HfAsS (No. 71) by r2SCAN => reflectance (450 nm) 43 %, reflectance (550 nm) 44 %, reflectance (633 nm) 40 %, reflectance (650 nm) 39 %
Pt₂ZrHf₂ (No. 127) by r2SCAN => reflectance (450 nm) 54 %, reflectance (550 nm) 57 %, reflectance (633 nm) 60 %, reflectance (650 nm) 61 %
Fe6IrPt (P4/mmm) by r2SCAN => reflectance (450 nm) 52 %, reflectance (550 nm) 54 %, reflectance (633 nm) 58 %, reflectance (650 nm) 59 %
CaScCr2O8 (I-4m2) by r2SCAN+U => reflectance (450 nm) 22 %, reflectance (550 nm) 19 %, reflectance (633 nm) 18 %, reflectance (650 nm) 18 %
AuZr₄C₂S (No. 187) by r2SCAN => reflectance (450 nm) 40 %, reflectance (550 nm) 40 %, reflectance (633 nm) 46 %, reflectance (650 nm) 48 %
Al₂Zn₄Mg₃ (No. 12) by r2SCAN => reflectance (450 nm) 78 %, reflectance (550 nm) 80 %, reflectance (633 nm) 79 %, reflectance (650 nm) 79 %
Y3RhIr2Zn2In (Amm2) by r2SCAN => reflectance (450 nm) 53 %, reflectance (550 nm) 56 %, reflectance (633 nm) 57 %, reflectance (650 nm) 57 %
SnGaPdSr (No. 160) by r2SCAN => reflectance (450 nm) 35 %, reflectance (550 nm) 49 %, reflectance (633 nm) 54 %, reflectance (650 nm) 56 %
PtPd₂Mg₆ (No. 164) by r2SCAN => reflectance (450 nm) 61 %, reflectance (550 nm) 66 %, reflectance (633 nm) 69 %, reflectance (650 nm) 69 %
SnAuPdNi (No. 216) by r2SCAN => reflectance (450 nm) 48 %, reflectance (550 nm) 50 %, reflectance (633 nm) 48 %, reflectance (650 nm) 48 %
Zn₂Ru₂SrC (No. 123) by r2SCAN => reflectance (450 nm) 47 %, reflectance (550 nm) 44 %, reflectance (633 nm) 43 %, reflectance (650 nm) 41 %
SnPd₃Sr₂As₄ (No. 115) by r2SCAN => reflectance (450 nm) 40 %, reflectance (550 nm) 40 %, reflectance (633 nm) 46 %, reflectance (650 nm) 46 %
AlRuFeV (No. 216) by r2SCAN => reflectance (450 nm) 69 %, reflectance (550 nm) 69 %, reflectance (633 nm) 65 %, reflectance (650 nm) 64 %
Al₄Ga₃Zn (No. 53) by r2SCAN => reflectance (450 nm) 92 %, reflectance (550 nm) 92 %, reflectance (633 nm) 92 %, reflectance (650 nm) 92 %
YNi2RuB (P4/mmm) by r2SCAN => reflectance (450 nm) 52 %, reflectance (550 nm) 56 %, reflectance (633 nm) 57 %, reflectance (650 nm) 56 %
Ni₃Fe (No. 166) by r2SCAN => reflectance (450 nm) 64 %, reflectance (550 nm) 66 %, reflectance (633 nm) 65 %, reflectance (650 nm) 66 %
Sn₂Ag₂Ca₂Ba (No. 166) by r2SCAN => reflectance (450 nm) 48 %, reflectance (550 nm) 49 %, reflectance (633 nm) 49 %, reflectance (650 nm) 49 %
ordered Mg₁.₅Zn₁.₅Al₄ (No. 71) by r2SCAN => reflectance (450 nm) 83 %, reflectance (550 nm) 82 %, reflectance (633 nm) 80 %, reflectance (650 nm) 79 %
Au₆BaSi (No. 166) by r2SCAN => reflectance (450 nm) 56 %, reflectance (550 nm) 61 %, reflectance (633 nm) 56 %, reflectance (650 nm) 55 %
Sr2MgRh4Ga3 (P-4m2) by r2SCAN => reflectance (450 nm) 53 %, reflectance (550 nm) 58 %, reflectance (633 nm) 59 %, reflectance (650 nm) 60 %
Pd2AgAu (P4/mmm) by r2SCAN => reflectance (450 nm) 53 %, reflectance (550 nm) 56 %, reflectance (633 nm) 57 %, reflectance (650 nm) 58 %
MgHf2Cu2 (P4/mbm) by r2SCAN => reflectance (450 nm) 54 %, reflectance (550 nm) 55 %, reflectance (633 nm) 59 %, reflectance (650 nm) 60 %
Al₂ZnCr (No. 123) by r2SCAN => reflectance (450 nm) 50 %, reflectance (550 nm) 56 %, reflectance (633 nm) 53 %, reflectance (650 nm) 54 %
Ta₃InSe₆ (No. 193) by r2SCAN+rVV10 => reflectance (450 nm) 34 %, reflectance (550 nm) 33 %, reflectance (633 nm) 31 %, reflectance (650 nm) 31 %